{"compound": "Ba2Nb5O9", "space_group": "P4/mmm", "system": "r2SCAN structure", "method": "PBEsol + Boltzmann transport with a constant relaxation time", "remark": "the same calculation in r2SCAN missed its lab check on Hall coefficients for a constant mean free path; so anisotropic that a polycrystal's value can lie far from the mean", "ordinary Hall coefficient for B ∥ a and ω_cτ ≪ 1 at 295 K (R_H < 0 for electrons) [×10⁻¹⁰ m³/C]": -6.41, "ordinary Hall coefficient R_0 in the low-field limit (T = 295 K, H ∥ c, negative for electrons) [×10⁻¹⁰ m³/C]": -3.81, "ordinary R_H at 295 K (low-field limit, directional average, negative if electron-like) [×10⁻¹⁰ m³/C]": -5.54}
{"compound": "amorphous In-Ga-Zn-O (In:Ga:Zn = 1:3:2)", "system": "O vacancy (charge +1; the missing O was bonded to 2 Ga and 1 Zn; nearest metals Ga at 1.8 Å, Ga at 1.8 Å, Zn at 2.1 Å, Ga at 2.9 Å and Zn at 3.5 Å)", "method": "HSE06 on r²SCAN geometries", "remark": "not checked against measurements; a learned potential made the glass; this form is never the stable one in HSE06", "standard deviation of the complete electron paramagnetic resonance line shape from hyperfine coupling to indium, gallium and hydrogen nuclei [mT]": 42.4, "rms width of the whole ESR spectrum from In, Ga and H hyperfine coupling with the dominant nucleus omitted [mT]": 19.7, "spin participation ratio (as a fraction of a cell of about 170 atoms)": 0.052}
{"compound": "amorphous In-Ga-Zn-O (In:Ga:Zn = 4:1:1)", "system": "Zn atom (bonded to 4 O at 1.87 to 2.11 Å), defect-free, quenched sample 1", "method": "r²SCAN with semicore states", "remark": "such values missed their lab check; a learned potential made the glass", "QCC C_Q for Zn-67 [MHz]": -32.6}
{"compound": "splitting of the silicon model compound Si(SiH3)(OH)2-SiH3 at the Si-Si bond by the NH2O⁻ anion in water", "system": "3 further explicit waters, etchant at 1 mol/L, associative path", "method": "LC-ωPBE-D3(BJ)/SMD//B3LYP-D4", "remark": "this method missed its lab check", "Gibbs free energy of the reactant complex relative to the separated reactants at 25 °C [kJ/mol]": -24.1, "first transition-state free energy referenced to the reactants at infinite separation (silicon–oxygen bond formation, 25 °C) [kJ/mol]": 9.7, "G(first intermediate, adduct) − G(separated reactants) at 25 °C [kJ/mol]": -1.7, "G(TS2) − G(separated reactants) for the Si–Si bond-breaking step at 25 °C [kJ/mol]": 15.0, "G_rel of intermediate 2 after bond scission and attachment of a new group to the center (25 °C, reference: separated reactants) [kJ/mol]": 2.7, "TS3 free energy referenced to the free reactants (H transfer, 25 °C) [kJ/mol]": 3.4}
{"compound": "bixbyite In2O3", "space_group": "Ia-3", "system": "Cd on In's site, in its lowest form at each charge", "method": "DD-r²SCAN", "remark": "not checked against measurements", "relaxation volume in charge state -1 with the Fermi level at the valence band maximum [Å3]": 4.1, "defect relaxation volume in charge state -1 at E_F = E_CBM [Å3]": -1.6, "min. slope of formation energy vs. (001) biaxial tensile strain across orientational variants of the defect, q = -1, E_F = VBM [meV/%]": -51, "max. slope of formation energy vs. (001) biaxial tensile strain across orientational variants of the defect, q = -1, E_F = VBM [meV/%]": -39, "strain derivative of the defect formation energy for uniaxial stress along [110] (tensile strain positive), charge state -1, E_F at the VBM, minimum over defect orientations [meV/%]": -22, "maximum strain derivative of the defect formation energy over orientations, uniaxial tension along [110], charge state -1, Fermi level at the VBM [meV/%]": -5}
{"compound": "the reaction Ta(NH)Br* → TaNBr* + H* on N-terminated ε-TaN(10-11)", "method": "r²SCAN+rVV10//rev-vdW-DF2", "remark": "the same calculation in rev-vdW-DF2 missed its lab check", "activation energy (E_a) relative to the adsorbed reactant state [eV]": 0.86}
{"compound": "silicon (100)-(2×1) with a single hydrogen on each dimer atom", "system": "etch step (*Si)2(*SiH)SiH + NH3(g) → (*Si)(*SiH)SiH(NH2) + *SiH (NH3 breaking the Si-Si back bond), 1.18 nm² cell", "method": "rev-vdW-DF2//r²SCAN+rVV10", "remark": "r2SCAN+rVV10 missed its lab check on barriers; a higher saddle may lie on the way", "activation energy E_a, referenced to the adsorbed state [eV]": 1.41, "TS energy relative to separated reactants [eV]": 1.18, "reverse activation barrier, E_a,rev [eV]": 0.87, "overall activation energy, taken as the largest climb from any state to a later one [eV]": 1.41}
{"compound": "Gd-substituted m-phase HfO2 (P21/c) with a Gd cation fraction of 12.5% and a compensating O-vacancy fraction of 3.12%", "system": "clamped to the polar phase's (001) plane at +2% biaxial strain, in its own lowest orientation, one quasi-random Hf28Gd4O62 cell", "method": "DFT (PBEsol)", "remark": "not checked against measurements", "mean static k value at fixed strain": 18.3, "ε_r,⊥ (static, clamped), long axis and twofold axis in the film's plane": 20.5, "orientationally averaged ε_∞": 4.83, "lowest eigenvalue of the clamped static dielectric tensor": 16.0, "intermediate principal value of the clamped static dielectric tensor": 18.4, "highest principal component of the static clamped-strain permittivity": 20.5}